Computed values

Compound  Symmetry  Functional  Volume per atom [A^3/atom]
intermetallic ZrNbMo4  P-3m1  DFT (r2SCAN)  17